Task: estimate the r2SCAN result for orthorhombic B5 O1 Ti3 V1 (Cmcm, No. 63) (nonmagnetic calculation).
Answer: volume per atom 8.8 Å^3/atom

Task: estimate the r2SCAN result for orthorhombic Ag1 F3 Na1 (Pnma, No. 62) (bands: r2scan).
Answer: frontier d-band width W 1.21 eV, t_max (frontier d bands) 0.190 eV, dimension of the network formed by the dominant hoppings tij 1 and variation in orbital energy among the frontier d orbitals 0.00 eV

Task: estimate the r2SCAN result for rhombohedral Mn4 Ni4 Pt1 Sn1 (R-3m, No. 166).
Answer: formation energy -0.33 eV atom⁻¹

Task: estimate the PBEsol result for tetragonal Bi2 Cl1 Eu1 O4 (P4/mmm, No. 123).
Answer: Hubbard-I f-to-conduction-band excitation energy 7.8 eV

Task: estimate the r2SCAN result for tetragonal Be2 Fe2 Y1 (I4/mmm, No. 139).
Answer: theoretical density 5.26 g cm⁻³, formation energy ΔEcp relative to the most competing phases 138 meV atom⁻¹, cohesive energy 4.22 eV atom⁻¹ and DOS at EF 0.55 per eV per atom

Q: What does HSE06 give for tetragonal Be1 K1 O4 V1 (I-4, No. 82)?
A: The theoretical minimum vertical gap between the valence and conduction bands is 5.14 eV.

Task: estimate the r2SCAN result for CePd6Sb (Fm-3m) (remark: the magnetic order is undecided).
Answer: magnetization M 0.07 Bohr magnetons per atom

Q: What does PBEsol+DMFT at 600 K, paramagnetic give for colquiriite-type LiSrCrF6 (double counting: following, kelvin: 600)?
A: The largest long-time local moment (z component, paramagnetic DMFT) is 2.9 Bohr magnetons and the largest unscreened (instantaneous) local moment along one axis within DMFT is 3.01 Bohr magnetons.

Q: What does r2SCAN+rVV10 give for tetragonal As1 Ca1 Ru2 Si1 (P4/nmm, No. 129)?
A: The formation energy is -0.78 eV atom⁻¹.

Q: What does PBE give for PbF3 (R-3)?
A: The formation energy is -2.11 eV atom⁻¹.

Task: estimate the r2SCANh result for orthorhombic Bi1 Li1 O2 (Ibam, No. 72).
Answer: magnetization M 0.00 Bohr magnetons per atom

Task: estimate the r2SCAN result for monoclinic Cr1 Ni1 O8 P2 (C2/m, No. 12).
Answer: largest site-resolved magnetic moment 2.03 Bohr magnetons, magnetization 0.00 T, unsigned degree of spin polarisation at EF 100 % and FM stabilisation energy against the most favourable competing order -9 meV per magnetic atom

Task: estimate the r2SCAN result for KFe2Se3 (Cmcm).
Answer: shear modulus of elasticity 10 GPa and modulus of elasticity 25 GPa

Task: estimate the r2SCAN+rVV10 result for hexagonal Rb1 Te3 W3 (P63/m, No. 176) (nonmagnetic calculation).
Answer: compression modulus 35 GPa

Task: estimate the r2SCAN result for tetragonal Sn1 Te1 Th1 (P4/nmm, No. 129).
Answer: shear modulus of elasticity 44 GPa and modulus of elasticity 110 GPa

Q: What does HSE06 give for monoclinic Au2 Cu1 S2 Tl1 (C2/m, No. 12)?
A: The formation energy is -0.28 eV atom⁻¹.